[r²SCAN] magnesium mercury selenide (MgHgSe2) (I-42d, No. 122): hole effective mass in the heaviest direction = 1.04 m0, splitting between the top two valence bands at the VBM = 0.04 eV, minimum splitting between the top two valence bands near the VBM = 0.00 eV, energy separation between the VBM and the opposite-spin valence band edge = 0.00 eV
[r2SCAN+rVV10 with HSE06 band edges] MgB2(0001) on V2MoO8(010) (remark: this method failed a lab check: a barrier's change between two metals on one substrate): n-type SBH = -0.190 eV, p-type SBH = 2.14 eV
[r2SCAN+rVV10] Ti(0001)–1L MoSSe (S side down) interface (remark: the sheet didn't stay whole): unrelaxed separation energy per unit area = 2.92 J/m2, vertical distance between the monolayer and the surface = 1.87 Å, work function Φ of the contact = 4.66 eV, change in E_vac after adding the 2D layer = -0.384 eV
[r²SCAN] W on InAlP2(110): energy per unit interface area = 1.58 J/m2
[r2SCAN+rVV10 with HSE06 band edges] Sr3P2O8(01-15) on CuGaSe2(103): VBM of Sr3P2O8 relative to CuGaSe2 = -3.66 eV, CBM of Sr3P2O8 relative to CuGaSe2 = 2.52 eV
[r2SCAN+rVV10] Ag2O3(010)/CdCN2(01-12) interface: work of separation (WoS) = 1.68 J/m2, minimum interfacial distance = 2.13 Å, interface dipole barrier = 0.790 eV
[r2SCAN+rVV10] I-42d MgGeAs2(100) on I41/amd CaCrO4(110): work of separation (WoS) = 0.700 J/m2, minimum interfacial distance = 1.85 Å, interface dipole barrier = -0.828 eV
[r2SCAN+rVV10 with HSE06 band edges] Au(001) deposited on SrO(001) (rock salt type): n-type SBH = 2.96 eV
[r2SCAN+rVV10 with HSE06 band edges] C2/c LaNbO4(110) on P42/mnm MgSb2O6(001): VBM of LaNbO4 relative to MgSb2O6 = 0.138 eV, CBM of LaNbO4 relative to MgSb2O6 = 2.13 eV
[r2SCAN+rVV10] MgO(100)/TiNiSn(100) interface: work of separation (WoS) = 0.929 J/m2, minimum interfacial distance = 1.94 Å, interface dipole barrier = -1.11 eV
[r2SCAN+rVV10] Cmcm Nb2B3(010) on P213 RuSi(110): minimum interfacial distance = 2.35 Å, interface dipole barrier = -1.15 eV
[r²SCAN] Pd3Ti/a-SiO2 gate stack (remark: a learned potential made the glass): effective work function = 4.43 eV, vacuum work function of the electrode cleaved from the insulator = 4.49 eV, unrelaxed interfacial separation energy per unit area = 0.596 J/m2
[r2SCAN+rVV10 with HSE06 band edges] Bi2O2Se(103) on SiS2(110): VBM of Bi2O2Se relative to SiS2 = 1.52 eV, CBM of Bi2O2Se relative to SiS2 = -1.41 eV
[r2SCAN+rVV10] P21/c NdS2(100) on P4/nmm NdSF(001): work of separation (WoS) = 1.45 J/m2, minimum interfacial distance = 2.92 Å, interface dipole barrier = -0.104 eV
[HSE06 with r2SCAN's spin-orbit shift] YOBr/BiOI bilayer: theoretical energy gap of BiOI = 2.01 eV, theoretical energy gap of YOBr = 5.89 eV
[r2SCAN+rVV10] ZnGa2S4(100)/Ba2OTe(001) interface: work of separation (WoS) = 0.248 J/m2, minimum interfacial distance = 3.59 Å, interface dipole barrier = 0.291 eV
[r2SCAN+rVV10] Ta(110)/Tb2O2Te(101) interface: minimum interfacial distance = 2.14 Å, interface dipole barrier = 3.50 eV
[r2SCAN+rVV10 with HSE06 band edges] MgV2O6(001) on SrTiO3(110): VBM of MgV2O6 relative to SrTiO3 = -0.293 eV, CBM of MgV2O6 relative to SrTiO3 = 0.353 eV
[derived from HSE06 and from an estimate of the branch point (r2SCAN)] SrS3 (Pc): shifted CNL position E_CNL − EV = 0.557 eV
[r2SCAN+rVV10] Fm-3m Co2FeAl(111) on R-3m KSmS2(0001) (remark: this method failed a lab check: work of separation): work of separation (WoS) = 0.425 J/m2
[r2SCAN+rVV10 with HSE06 band edges] ZnTe(110) on CsBr(110): VBM of ZnTe relative to CsBr = 0.895 eV, CBM of ZnTe relative to CsBr = -2.64 eV
[r2SCAN+rVV10] I4/mcm CuAl2(101) on I4/mmm K2HgO2(001), fit 2: minimum interfacial distance = 1.75 Å, interface dipole barrier = 2.23 eV
[r2SCAN+rVV10] K2SO4(001)/hexagonal Si3N4(10-10) interface: work of separation (WoS) = 1.35 J/m2, minimum interfacial distance = 1.83 Å, interface dipole barrier = -3.81 eV
[r2SCAN+rVV10 with HSE06 band edges] Er(10-10) on SiGe(110) (remark: this method failed a lab check: a barrier's change between two metals on one substrate; 4f levels left out): n-type SBH = 0.672 eV, p-type SBH = 0.336 eV
[r2SCAN+rVV10 with HSE06 band edges] TmTl(110) on SmSF(001) (remark: this method failed a lab check: a barrier's change between two metals on one substrate; 4f levels left out): n-type SBH = -0.383 eV, p-type SBH = 2.42 eV
[r2SCAN+rVV10] Pnna BiNbO4(010) on P21 HfZrO4(10-2) [ferroelectric hafnia (210)]: work of separation (WoS) = 1.34 J/m2, minimum interfacial distance = 2.05 Å, interface dipole barrier = -1.33 eV
[r2SCAN+rVV10] Cu(111)/NbRh3(111) interface, lattice match 4: work of separation (WoS) = 3.90 J/m2, minimum interfacial distance = 2.43 Å, ΔΦ (Cu relative to NbRh3) = -0.312 eV
[r2SCAN+rVV10 with HSE06 band edges] BaNb2O6(001) on BiCuS2(001): VBM of BaNb2O6 relative to BiCuS2 = -1.94 eV, CBM of BaNb2O6 relative to BiCuS2 = 1.20 eV
[HSE06 + SOC] Ge–Hg0.125Mg0.875S0.75Se0.125Te0.125 heterointerface grown on In0.3125Ga0.6875As(110): VBM of Ge relative to Hg0.125Mg0.875S0.75Se0.125Te0.125 = 2.09 eV, theoretical energy gap of Ge = 0.218 eV, theoretical energy gap of Hg0.125Mg0.875S0.75Se0.125Te0.125 = 2.60 eV
[r2SCAN+rVV10] TiAl(110)/Sc2Te3(001) interface: minimum interfacial distance = 2.73 Å, interface dipole barrier = -0.352 eV
[r2SCAN+rVV10] CoAl(110) deposited on Ta2C(01−11) (anti-CdI2 type): interfacial cleavage energy = 3.57 J/m2, work of adhesion (lesser of the work of separation and twice the metal surface energy) = 3.57 J/m2, contact angle (CA) = 70.4 °, interface distance d_int = 2.18 Å
[HSE06 with r2SCAN's spin-orbit shift] MoSeTe/WSe2 bilayer: theoretical energy gap of WSe2 = 1.72 eV, theoretical energy gap of MoSeTe = 1.59 eV